With GAM, we obtain for Al substituting for Ga (next to 3 P and 1 Sb) in In2Ga4P3Sb3 (P3m1) (25% Al) a theoretical occupied-unoccupied gap of 0.000 eV.

Calculations on a Cu-for-Au substitution (Cu_Au) in In2Au2Sn (P-3m1, No. 164) (1 out of 12) with r²SCAN+SOC (remark: doubtful: it includes the strain energy of another functional's geometry) yield a substitutional energy of 0.71 eV.

Calculations on La2Ir5Ni5 (Pmmm, No. 47) with r²SCAN-L yield a D(E) averaged from about 0.4 eV below to about 0.4 eV above EF of 0.954 states/eV per atom.

With vdW-DF-cx, we obtain for the (100) surface of magnesium monosulfide (P42/mnm, No. 136) (t_film = 10.2 Å) (remark: doubtful: it includes the strain energy of another functional's geometry) a surface energy γ of 0.55 J m⁻².